HfZr2V2N5 in R-3m (+4.5% biaxial strain in the (11-20) plane) was studied in PET-MAD-S 1.6 (machine-learned potential), where its cell volume per atom equals 11.2 Å³ per atom.
Within r²SCAN, Ru9Nb2Ta in Cmmm (+1.6% (100) biaxial strain) is found to have a DOS within ~0.4 eV of E_F of 1.118 states/eV per atom, a strain energy per atom of 12.03 meV/atom and a mean in-plane normal stress in the tension-positive convention of 8.356 GPa.
Within GGA-PBEsol, NbTaCN in P3m1 is found to have an elastic tensor component C13 of 130.3 GPa, an elastic tensor component C33 of 829.1 GPa and an elastic tensor component C44 of 159.7 GPa.
Within WC, a 2D sheet of VTiO4 (uniaxial strain of +0.75% in the sheet plane, transverse to the shortest primitive vector) is found to have a net spin moment of 0.17 μB/atom.
Within r²SCAN+rVV10, VSiC2 in P6_3mc (-2.25% [1-100] uniaxial strain) is found to have a DOS within ~0.2 eV of E_F of 0.463 states/eV per atom.
Sc2Ca2CAs2 in P-6m2 (+1.2% [0001] uniaxial strain) was studied in HSE, where its calculated energy gap equals 0.00 eV.
Re2W2S4TeSe3 in Pm (external pressure of 1.5 GPa) was studied in PBE+D3(BJ), where its d_max from Re to its first coordination shell equals 2.946 Å and its (V − V_0)/V_0 equals -2.644 %.
NbTaHfC3 in P3m1 was studied in GGA-PBE, where its DOS within ~0.2 eV of E_F equals 0.276 states/eV per atom.
Within PET-OMat-S (machine-learned potential), Al5P4Bi in I-4 is found to have an elastic tensor component C44 of 53.02 GPa.
ordered GaP0.625As0.375 in Pm was studied in PBE+D3(BJ), where its conduction-band effective mass equals 0.16 m_e.
Within PET-OMat-S (machine-learned potential), AgPt7 in Fm-3m is found to have a lowest optical-branch frequency at the BZ center (negative for an imaginary mode) of 80.13 1/cm.
Measurements on HfS2 (C6) find a band gap of 1.96 eV (indirect). hafnium disulfide (HfS2) in Pa-3 was studied in DFT-LDA, where its calculated energy gap equals 0.33 eV.